Simulation summary

Zn2In3(101) (P4/mbm) (12.6 Å film) was studied in GGA-PBEsol (remark: doubtful), where its density of states within about 0.2 eV of the Fermi level equals 0.435 states/eV per atom.

Within GGA-PBEsol, a 2D sheet of SnSbTe3 (P21/m) (1 layer) is found to have a density of states within about 0.2 eV of the Fermi level of 0.480 states/eV per atom.

Within rev-vdW-DF2, AuCu(110) (Pm-3m) (6.5 Å film) (remark: doubtful) is found to have a density of states within about 0.2 eV of the Fermi level of 0.312 states/eV per atom.

Within r2SCAN meta-GGA, the (010) surface of Nb5Mo (Cmmm) (6.8 Å film) is found to have a density of states within about 0.2 eV of the Fermi level of 1.087 states/eV per atom.

Within MGGAC, TaPd (P4/nmm) is found to have a density of states within about 0.2 eV of the Fermi level of 0.504 states/eV per atom and a mean Fermi velocity of 5.008 10⁵ m/s.

Within r²SCAN+rVV10, V4Fe5Al(110) (P4/mmm) (8.0 Å film) (remark: doubtful) is found to have a density of states within about 0.2 eV of the Fermi level of 0.866 states/eV per atom, a spin polarisation near the Fermi level of -15.32 % and a largest spin moment on one atom of 2.645 μB.

Within r2SCAN meta-GGA, the (110) surface of YAgCu (I4mm) (7.5 Å film) is found to have a density of states within about 0.2 eV of the Fermi level of 0.688 states/eV per atom.

Within GGA-PBEsol, the (010) surface of ZrTi3N2 (Amm2) (3.5 Å film) is found to have a density of states within about 0.2 eV of the Fermi level of 0.764 states/eV per atom.

Within HSE06 hybrid DFT, YCuSi(11-20) (P-6m2) (16.3 Å film) is found to have a density of states within about 0.2 eV of the Fermi level of 0.423 states/eV per atom.

IrNi3(110) (P4/mmm) (11.0 Å film) was studied in HSE06 hybrid DFT (remark: doubtful: the cells may be in different spin or electronic states, so their differences needn't come from the stated change), where its density of states within about 0.2 eV of the Fermi level equals 0.299 states/eV per atom, its spin polarisation near the Fermi level equals -6.80 % and its largest spin moment on one atom equals 1.187 μB.

The (110) surface of Zr4NbPd3 (P4/mmm) (4.8 Å film) was studied in HSE06 hybrid DFT, where its density of states within about 0.2 eV of the Fermi level equals 0.827 states/eV per atom.

The (101) surface of HfTa4Si3 (I4/mcm) (4.5 Å film) was studied in optB88-vdW, where its density of states within about 0.2 eV of the Fermi level equals 0.698 states/eV per atom.

Within DFT-LDA, a sheet of TaSn2S6 (C2/m) (2 layers) is found to have a density of states within about 0.2 eV of the Fermi level of 0.186 states/eV per atom.

A thin (10-10)-oriented layer of ZrNiAuAl (about 11 Å thick) was studied in GGA-PBEsol, where its density of states within about 0.2 eV of the Fermi level equals 0.645 states/eV per atom.

Within HSE06 hybrid DFT, a (110) film of WIr (about 8 Å thick ({100} on the underlying cubic axes)) is found to have a density of states within about 0.2 eV of the Fermi level of 0.621 states/eV per atom.

Within GGA-PBEsol, WMo2Co2(110) (I4mm) (8.8 Å film) is found to have a density of states within about 0.2 eV of the Fermi level of 1.062 states/eV per atom, a spin polarisation near the Fermi level of -0.25 % and a largest spin moment on one atom of 0.449 μB.

NaReF6 (Fm-3m) was studied in GGA-PBEsol, where its density of states within about 0.2 eV of the Fermi level equals 0.968 states/eV per atom, its spin polarisation near the Fermi level equals 100 % and its largest spin moment on one atom equals 1.078 μB.

Rh3Cu7(110) (C2/m) (14.1 Å film) was studied in r2SCAN meta-GGA, where its density of states within about 0.2 eV of the Fermi level equals 0.941 states/eV per atom.

ScHfNi(001) (Pnma) (15.3 Å film) was studied in GGA-PBEsol, where its density of states within about 0.2 eV of the Fermi level equals 0.941 states/eV per atom.

Within DFT-LDA, NbIr8 (I4/mmm) is found to have a density of states within about 0.2 eV of the Fermi level of 0.875 states/eV per atom.

U2Ir2Sn (P4/mbm) was studied in rVV10, where its density of states within about 0.2 eV of the Fermi level equals 2.074 states/eV per atom, its spin polarisation near the Fermi level equals 56.07 % and its largest spin moment on one atom equals 1.314 μB.

Within HSE06 hybrid DFT, RhPt(10-11) (R-3m) (7.0 Å film) is found to have a density of states within about 0.2 eV of the Fermi level of 0.981 states/eV per atom.

Pt2CuGa(100) (I4/mmm) (7.9 Å film) was studied in MS-PBEl, where its density of states within about 0.2 eV of the Fermi level equals 0.441 states/eV per atom.

Within GGA-PBEsol, HfTiAsP (P-3m1) is found to have a density of states within about 0.2 eV of the Fermi level of 0.287 states/eV per atom, a shear modulus (Hill average) of 85.66 GPa, a Young's modulus (Hill average) of 214.1 GPa, an elastic constant C11 of 216.2 GPa, an elastic constant C12 of 94.80 GPa and an elastic constant C13 of 104.6 GPa.